Computed values

- Y6In3PN2 in C2/m, No. 12: HSE06 enthalpy of formation -1.1 eV/atom
- Cu4Bi in I4/m, No. 87: SOGGA enthalpy of formation 0.2 eV/atom
- Zn2Cd3SSe4 in Imm2, No. 44: optB86b-vdW (remark: doubtful: it includes the strain energy of another functional's geometry) enthalpy of formation -0.6 eV/atom
- Cs2MoBr5 in P4/mmm, No. 123: r²SCAN (remark: not the ground state) enthalpy of formation -1.6 eV/atom
- Y6InBiO2 in Fm-3m, No. 225: LDA enthalpy of formation -1.6 eV/atom
- HfRhNiCu in Pmmm: MS-PBEl enthalpy of formation -0.6 eV/atom
- Ta5V in P-3m1: RPA@r2SCAN enthalpy of formation 0.0 eV/atom
- Zn2HfTiO6 in R3, No. 146: WC (remark: doubtful: it includes the strain energy of another functional's geometry) enthalpy of formation -2.5 eV/atom
- Ti2Ru3Al in P4/mmm, No. 123: SevenNet-l3i5 (machine-learned potential) enthalpy of formation -0.8 eV/atom
- Ta2CSe2 in R-3m, No. 166: vdW-DF3-opt2 enthalpy of formation -0.8 eV/atom
- YIn4N5 in I-4m2, No. 119: PET-OMat-S (machine-learned potential) enthalpy of formation -0.3 eV/atom
- ordered Sn0.5Si0.125Ge0.375 in Pmm2, No. 25: rSCAN (remark: doubtful: it includes the strain energy of another functional's geometry) enthalpy of formation 0.1 eV/atom
- VNbP2 in Pmc2_1, No. 26: r2SCAN+SOC enthalpy of formation -0.9 eV/atom
- HgZn4TeS4 in P1, No. 1: PET-OMAD-S (machine-learned potential) enthalpy of formation -0.6 eV/atom
- SrAuAs in P6_3/mmc, No. 194: LDA (remark: doubtful: it includes the strain energy of another functional's geometry) enthalpy of formation -1.0 eV/atom
- RbBaBi in P4/nmm, No. 129: r²SCAN enthalpy of formation -0.9 eV/atom